Compound & Symmetry & Case & Method & Result \\
\hline
Al1 Ga1 Ge1 N4 Zn1 & Pc & temperature: 300, bands: hse06, doping: 19 & Boltzmann transport at a constant relaxation time (r2SCAN's bands fitted to HSE06's, with spin-orbit coupling) & Seebeck coefficient with 10¹⁹ holes per cm³ at 300 K from the bands alone 444 μV/K; conductivity mass with 10¹⁹ holes per cm³ at 300 K 1.82 mₑ; complexity factor with 10¹⁹ holes per cm³ at 300 K 2.3; peak power factor with holes at 300 K for 10 fs 15.3 μW/(cm K²); peak power factor with holes at 300 K for 10 fs along the best axis 17.2 μW/(cm K²); ratio of the best axis's peak power factor with holes at 300 K to the worst axis's at that doping 1.3 \\
Ir1 Ni1 Si1 & Pnma & (013) facet, spin-unpolarized & r2SCAN & work function 5.01 eV \\
CsSnBi & P-4m2 & - & r2SCAN & net moment 0.00 μB/atom \\
Al2 Ca1 Ge1 O6 & P2$_1$/c & - & r2SCAN & shear modulus 77 GPa; Young's modulus 196 GPa \\
Mg1 N1 Zr3 & Pm$\bar{3}$m & - & r2SCAN & volume 18.4 Å³/atom \\
BaBe4As3 & P4/mmm & - & PBEsol & bulk modulus 67 GPa \\
WOsB4 & P-6m2 & - & r2SCAN & net moment 0.00 μB/atom \\
Ga2 In1 P3 & P3m1 & - & r2SCAN+rVV10 & calculated band gap 1.44 eV \\